Calculated properties

Crystal & Space group & System & Theory & Remark & Result \\
\hline
Ho₃Ir₂Pt (101̄2) surface & P3̄m1 & - & RPBE & - & activation barrier Ea for dissociating gaseous N₂ on the surface, calculated with the RPBE functional 1.16 eV; RPBE activation energy for N₂* dissociation 1.30 eV; ETS for N₂ dissociation in RPBE 1.16 eV; RPBE E_ads(N₂, molecular) -0.13 eV; DFT-RPBE energy of side-by-side N₂ dissociation products -0.56 eV \\
Ho₂IrPt (110) surface & P4/mmm & - & RPBE & - & activation barrier Ea for dissociating gaseous N₂ on the surface, calculated with the RPBE functional 1.09 eV; RPBE activation energy for N₂* dissociation 1.24 eV; ETS for N₂ dissociation in RPBE 1.09 eV; RPBE E_ads(N₂, molecular) -0.15 eV; DFT-RPBE energy of side-by-side N₂ dissociation products -0.39 eV \\
LaNiAl (001) surface & C2/m & - & RPBE & on (001), nearest to Al and Ni & activation barrier Ea for dissociating gaseous N₂ on the surface, calculated with the RPBE functional 0.21 eV \\
Gd₄Ru₃Pd (110) surface & Im3̄m & - & RPBE & on the GdRu side of (110), nearest to Ru & activation barrier Ea for dissociating gaseous N₂ on the surface, calculated with the RPBE functional 0.25 eV; RPBE activation energy for N₂* dissociation 1.20 eV; ETS for N₂ dissociation in RPBE 0.25 eV; DFT-RPBE energy of side-by-side N₂ dissociation products -1.43 eV \\
Ca₂SmIr₂ (001) surface & C2/m & - & RPBE & on (001), nearest to Ir & activation barrier Ea for dissociating gaseous N₂ on the surface, calculated with the RPBE functional 0.52 eV; RPBE activation energy for N₂* dissociation 1.36 eV; ETS for N₂ dissociation in RPBE 0.52 eV; DFT-RPBE energy of side-by-side N₂ dissociation products -0.57 eV \\
W₂MoReC₄ (001) surface & Pmm2 & - & RPBE & on the WRe side of (001), nearest to Re and W & activation barrier Ea for dissociating gaseous N₂ on the surface, calculated with the RPBE functional 0.45 eV; RPBE activation energy for N₂* dissociation 0.95 eV; ETS for N₂ dissociation in RPBE 0.45 eV; DFT-RPBE energy of side-by-side N₂ dissociation products -0.28 eV \\
Pa₂Ni₈P (010) surface & Amm2 & - & RPBE & - & activation barrier Ea for dissociating gaseous N₂ on the surface, calculated with the RPBE functional 0.06 eV; RPBE activation energy for N₂* dissociation 0.20 eV; RPBE E_ads(N₂, molecular) -1.20 eV; DFT-RPBE energy of side-by-side N₂ dissociation products -2.14 eV \\
ErZrRu2 & P4/mmm & (001) surface & RPBE & - & activation barrier Ea for dissociating gaseous N₂ on the surface, calculated with the RPBE functional 0.83 eV; RPBE activation energy for N₂* dissociation 1.38 eV; ETS for N₂ dissociation in RPBE 0.83 eV; RPBE E_ads(N₂, molecular) -0.55 eV; DFT-RPBE energy of side-by-side N₂ dissociation products -0.48 eV \\